Calculated properties

Calculations on orthorhombic Co2Si with r2SCAN yield a relative increase in magnetic moments upon 1% volume expansion of 1.49 %.
Calculations on Zr2MoIn [Fm-3m] with r2SCAN yield a gravimetric H2 uptake in the first step of 0.13 %.